Calculated properties

formula; space group; measured; method; energy of formation [eV/atom]
LiScSe₂; I-42d; -; r²SCAN; -1.64
GeMn₂; P-3m1; -; GGA-PBE; -0.04
CeMgRu2B8; Amm2; -; r²SCAN; -0.43
lanthanum gallium oxide (LaGaO₃); Cmcm; -; r²SCAN; -2.78
Cr₂F₆Li; P1; -; r²SCAN; -2.97
NPRe₃; Cmcm; -; r²SCAN; 0.21
Al₃LuSe₆; P-31c; -; r2SCAN+rVV10; -1.24
CO₆Si₂; R-3m; -; r²SCAN; -2.39
Ca₂CrO₆Re; P2₁/c; -; r2SCAN+rVV10; -2.65
Lu2AgF7; C2/m; -; HSE; -3.54
KAlS2; C2/c; -; HSEsol; -1.46
nickel monoboride (NiB); P6₃/mmc; NiB (orthorhombic, Cmcm): formation enthalpy -46.4 kJ/mol, or -0.24 eV/atom (298 K); r²SCAN; -0.10
RbAu2TaSe4; Ama2; -; GGA-PBE; -0.64
CuMn₂N₄P; I-42m; -; r²SCAN; -0.38
AsCa₂; Pnma; -; GGA-PBE; -0.87
Fe3Se4; I-42m; Fe3Se4 (γ): formation enthalpy -212.1 kJ/mol (298.15 K, direct synthesis calorimetry); r²SCAN; -0.33